DFT results

r2SCAN with HSE06 band edges predicts that a ruthenium interstitial defect (Ruᵢ) in cubic SrTiO₃ [Pm3̄m] (remark: a lower state may be missing; such peaks were too low in GaN) has an emission maximum assuming radiative hole capture by a center of charge +1 of 1.17 eV. optB88-vdW//r2SCAN+rVV10 predicts that bis(ethylcyclopentadienyl)ruthenium adsorbed on a full inhibitor layer of aniline (bound by aniline + OH* → C6H6N* + H2O; 4.2 per nm²), less one molecule per cell, on amorphous HfO2 with 6.7 OH per nm² (1.19 nm² cell) (remark: not checked against measurements; one patch of a glass that a learned potential made) has a molecular E_ads, negative for exothermic adsorption of -0.99 eV. RPBE//rev-vdW-DF2 gives the reaction Mo(CH2CHCH2)* + O* → Mo* + CH2CH(CH2)O* on Mo(321) (remark: the saddle is only one stage's, and another may be higher; DFT didn't follow the whole path) a reaction barrier referenced to the separately adsorbed reactants of 2.82 eV. B2GP-PLYP-D3(BJ)//ωB97X-D3(BJ) gives the dissociative attachment process e + SiHFCl₂ → F + SiHCl₂⁻ in the gas phase (remark: not checked against measurements) a thermodynamic threshold (T = 0 K) of 4.33 eV. scalar-relativistic LDA gives an isolated system of one neutral titanium atom and one neutral technetium atom (pair energy minus the sum of the isolated-atom energies, lowest state found) (remark: not checked against measurements) an interaction energy ΔE_int at 0.25 Å of 9762.9 eV, an interaction energy ΔE_int at 0.3 Å of 6500.0 eV, an interaction energy ΔE_int at 0.35 Å of 4352.9 eV, an interaction energy ΔE_int at 0.4 Å of 3021.6 eV, an interaction energy ΔE_int at 0.45 Å of 2170.1 eV and an interaction energy ΔE_int at 0.5 Å of 1592.9 eV. HSE predicts that the hydrogen-carbon pair (Hᵢ–C(O)) in monoclinic ZrO₂ (lowest formation energy configuration for each q) (remark: not checked against measurements) has an algebraically smallest eigenvalue of Pij, the elastic dipole tensor, in the -1 charge state with EF at the valence-band edge (positive if the crystal expands) of 4.4 eV, an elastic dipole tensor, middle principal component, q = -1, EF at VBM, positive if the defect expands the lattice of 9.2 eV and a maximum principal elastic dipole, charge -1, EF − E_VBM = 0 (positive for expansion) of 11.4 eV. HSE gives nitrogen substituting for oxygen in amorphous InGaZnO₄ (averaged over 4 defect sites whose anion is coordinated to 2 Ga and 1 Zn, electron chemical potential at the CBM, atomic reservoirs ½N₂ and ½O₂) (remark: a learned potential made the glass; not checked against measurements, and a related check on crystals missed; a single hole may be bound too weakly) an E_form, charge state 0 of 4.58 eV. ωB97X-D3(BJ) gives the gas-phase oxidative addition IrCp(CO) + CH3OH → IrH(CH3O)Cp(CO) an Ir Hirshfeld charge (product) of 0.21 e.